Simulation summary

Within DFT-HSE06, Sb on Si's site next to a vacancy of Si in zinc-blende SiGe in F-43m (an ordered alloy, net spin 1 μB at charge 0 and 2 μB at charge -1) (remark: the same atoms are lower as another defect; the spin is unsure; such values missed their lab check) is found to have a Franck–Condon energy EFC in final charge state 0, from the ground-state geometry of initial charge state -1 of 0.11 eV, a Huang–Rhys factor on the q = 0 potential energy surface, starting from the q = -1 structure of 8.7, an effective phonon energy at charge 0, 0/-1 configuration coordinate of 12 meV, a Franck–Condon energy EFC in final charge state -1, from the ground-state geometry of initial charge state 0 of 0.12 eV, a Huang–Rhys factor on the q = -1 potential energy surface, starting from the q = 0 structure of 9.4 and an effective phonon energy at charge -1, 0/-1 configuration coordinate of 12 meV.